DFT results

DFT-r2SCAN run on Sc4InAlN6 (scandium indium aluminum nitride) (C2/m), under uniaxial strain of +1% in the [001] direction finished: strain energy = 1.305 meV/atom, uniaxial normal stress (compression negative) = 3.743 GPa
MACE-MPA-0 (machine-learned potential) run on W3MoO12 (tungsten molybdenum oxide) (Pmm2), (100) in-plane biaxial strain of +1.5% finished: strain energy = 4.272 meV/atom, direction-averaged in-plane stress σip (positive for tension) = 3.069 GPa
PET-OMAD-S (machine-learned potential) run on Al8P7As (R3m), (0001) in-plane biaxial strain of +1.5% finished: strain energy = 4.996 meV/atom, direction-averaged in-plane stress σip (positive for tension) = 2.516 GPa
DFT-PBEsol run on LiCaSb (lithium calcium antimonide) (P4/nmm), (001) in-plane biaxial strain of +3% finished: strain energy = 8.782 meV/atom, direction-averaged in-plane stress σip (positive for tension) = 1.878 GPa
SevenNet-l3i5 (machine-learned potential) run on Sr2Cu3O4Br2 (I4/mmm), under uniaxial strain of -0.5% in the [001] direction finished: strain energy = 0.049 meV/atom, uniaxial normal stress (compression negative) = -0.166 GPa
r2SCAN+D3(BJ)-ATM run on Hf2SnSiO8 (I-4m2), (100) in-plane biaxial strain of +1.5% finished: strain energy = 6.014 meV/atom, direction-averaged in-plane stress σip (positive for tension) = 5.246 GPa
PET-MAD-S 1.6 (machine-learned potential) run on La-123 (Ba2LaCu3O7), +2% biaxial strain in (001), no Poisson relaxation finished: strain energy = 10.48 meV/atom, direction-averaged in-plane stress σip (positive for tension) = 5.830 GPa
MACE-MPA-0 (machine-learned potential) run on Cs2ZrBr3I3 (R3m), (0001) in-plane biaxial strain of +1% finished: strain energy = 0.387 meV/atom, direction-averaged in-plane stress σip (positive for tension) = 0.133 GPa
PET-OMAD-S (machine-learned potential) run on GeBiSbS4, two-dimensional structure, biaxial strain ε∥ = +3.2% finished: strain energy = 10.49 meV/atom, mean normal membrane stress (tension positive) = 2.510 N/m
DFT-r2SCAN run on SnGeSb2Te5 (Cm), -1% uniaxial strain along [001] finished: strain energy = 0.421 meV/atom, uniaxial normal stress (compression negative) = -0.375 GPa
DFT-PBEsol run on WSeTe, sheet, +1.2% biaxial strain in its plane finished: strain energy = 3.501 meV/atom, mean normal membrane stress (tension positive) = 1.441 N/m
PBEsol+D3 run on In3PAsSb (Imm2), (001) in-plane biaxial strain of -0.75% finished: strain energy = 0.727 meV/atom, direction-averaged in-plane stress σip (positive for tension) = -0.539 GPa